Simulation summary

## Sc-Zr-Ru-Co compound ScZrRuCo (space group P4mm), (110) face, 6.7 Å film
DFT-r2SCAN results
remark: doubtful
largest spin moment on one atom: 1.339 μB

## InGaNSb (space group Pmn21), (100) face, 5.7 Å film
r²SCAN+SOC results
ionization energy: 5.11 eV

## Sc2V2GeSi (space group P4mm), As substituting for Ge, 1 in 4
DFT-r2SCAN results
density of states within about 0.4 eV of the Fermi level: 0.600 states/eV per atom
spin polarisation near the Fermi level: 3.71 %
net spin moment of the cell: 4.934 μB
largest spin moment on one atom: 0.285 μB

## CuMoO4-III (space group P-1), (001) surface, 11.6 Å film
DFT-HSE06 results
remark: not the ground state
ionization energy: 8.09 eV

## Sc2In3AlN6 (scandium indium aluminum nitride) (space group P31m)
DFT-r2SCAN results
formation energy: -0.95 eV/atom

## Ag2HgGeS2Te2 (space group Fmm2), (110) face, 9.0 Å film
HSE12 results
remark: doubtful: the cells may differ in a second way, such as a distortion that only some of them made, so their differences needn't come from the stated change
computed band gap: 1.98 eV

## Ba3Cu4P4 (space group P-3m1), neutral B interstitial, 33-atom cell, from the pure elements
SOGGA results
remark: doubtful: it includes the strain energy of another functional's geometry
formation energy: 0.04 eV

## Ba-Ga-Al compound BaGa3Al4 (space group P4/mmm)
DFT-r2SCAN results
lattice constant a: 4.580 Å
lattice constant c: 8.011 Å

## Ca3WN3 (calcium tungsten nitride) (space group P63/m), carbon dopant on a nitrogen site, 1 in 12
DFT-HSE06 results
substitution energy: 1.85 eV

## Co2Ni2GeSi3 (space group Fmm2), (110) surface, 8.8 Å film
DFT-PBEsol results
work function: 4.90 eV

## Ti-Nb-W-Al compound TiNb2WAl12 (space group Cmm2), neutral titanium antisite on the aluminum site (next to 8 Al, 2 Ti and 2 W), 48-atom cell, from the pure elements
DFT-HSE06 results
remark: doubtful: it includes the strain energy of another functional's geometry
formation energy: 0.68 eV

## NH4At (space group P-43m), (110) face, 15.4 Å film
DFT-PBEsol results
surface energy: 0.15 J/m2

## ordered In0.6Ga0.4P (space group Imm2), (100) face, 8.0 Å film
DFT-PBEsol results
surface energy: 0.73 J/m2

## Zr-Ru compound Zr4Ru (space group I4/m), (110) face, 11.0 Å film
DFT-r2SCAN results
surface energy: 1.61 J/m2

## Ba3Be3As2PH3 (space group R3)
DFT-HSE06 results
bulk modulus: 59 GPa

## Li2MgTiO4 (lithium magnesium titanium oxide) (space group I-4m2), (100) face, 6.0 Å film
DFT-PBEsol results
ionization energy: 5.59 eV